Computed values

crystal  case  theory  remark  result
gaseous TiCl4(py)  name: tetrachloro(pyridine)titanium  ωB97M-V without VV10//ωB97X-D3(BJ)  -  permanent dipole moment 7.13 D
gaseous singlet NiH(SiHCl2)Cl2  -  ωB97X-D3(BJ)  spin-contaminated; a species has a lower, rearranged form; a species is a high-lying singlet, not what would really form  total dipole moment 1.45 D
gaseous Nb(SiCl3)I4  -  ωB97X-D3(BJ)  -  total dipole moment 1.98 D